First-principles data

Compound & Space group & Theory & Mean atomic volume [A^3/atom] \\
\hline
Zr6B3N2 & C2/m & PET-OMat-S (machine-learned potential) & 15 \\